[PBE] InAl2As3 (P3m1): calculated Eg = 0.66 eV
[PW91] alpha-quartz SiO2 (P3221), (0001) surface, 5.5 Å film: calculated Eg = 3.58 eV; vs experiment: bulk SiO2 (quartz, P3121): band gap 9.0 eV (approximate)
[HSE06@PBE] B1 zinc(II) oxide(001) surface, 10.7 Å film: calculated Eg = 2.53 eV; vs experiment: bulk ZnO (wurtzite, P63mc): band gap 3.2 eV
[LDA] Pd2TeSeS2 (Pc, No. 7): calculated Eg = 0.00 eV
[HSE06] HfSnS2Se2 (Pm, No. 6), nanosheet, 2 layers (remark: doubtful: the gap is so narrow that the bands may be crossed or inverted): calculated Eg = 0.11 eV
[rSCAN] aluminium nitride (F-43m, No. 216): calculated Eg = 3.96 eV; vs experiment: band gap 5.34 eV (zinc blende, indirect)
[PBEsol] Sn3PtTe8 (P-3m1, No. 164): calculated Eg = 0.00 eV
[HSE06] Na2TiO3 (C2/c, No. 15): calculated Eg = 5.04 eV